First-principles data

theta-Al2O3 (C2/m), vacancy of Al next to interstitial H, in its lowest form at each charge by DFT-HSE06 (remark: the supercell may bias an open shell's anisotropy; not checked against measurements) => change in formation energy at a hydrostatic volume change of -1.5% (charge -1, Fermi level at the valence band top) -56 meV, change in formation energy at a hydrostatic volume change of +1.5% (charge -1, Fermi level at the valence band top) 43 meV, change in formation energy at -2% biaxial strain in the (001) plane (charge -1, Fermi level at the valence band top) -362 meV, change in formation energy at +2% biaxial strain in the (001) plane (charge -1, Fermi level at the valence band top) 342 meV, change in formation energy at -1% strain under uniaxial stress along [100] (charge -1, Fermi level at the valence band top) -13 meV, change in formation energy at +1% strain under uniaxial stress along [100] (charge -1, Fermi level at the valence band top) 17 meV
rutile-structured TiO2 with Y-for-Ti and F-for-O substitutions (1 and 1, respectively, per 16-f.u. supercell), minimum-energy configuration among those examined, no residual stress, sp. gr. Cm, rutile parent-cell axes (a ≤ b) by DFT-PBEsol (remark: not checked against measurements; the rutile cell can't hold a distortion that may lower it; functionals disagree on how polar it is; the cell is polar, so this may be a frozen ferroelectric's response; undoped rutile TiO2 comes out much too soft; includes local shifts around the defects) => ionic polarization from formal charges 9.8 μC/cm²
the gas-phase dissociation 1-C4F8⁻ → C2F5 + C2F3⁻, parent molecule: octafluoro-1-butene by ωB97M-V//ωB97X-D3(BJ) (remark: not checked against measurements) => dissociation energy at 0 K 2.60 eV
the gas-phase reaction BFCl2 → BFCl + Cl by a collision-limit estimate on ωB97M-V//PBE0-D3(BJ) (remark: not checked against measurements) => log10 of an upper bound on the high-pressure rate constant in s⁻¹ (200 °C) -39.2, log10 of an upper bound on the high-pressure rate constant in s⁻¹ (300 °C) -29.3, log10 of an upper bound on the high-pressure rate constant in s⁻¹ (400 °C) -22.4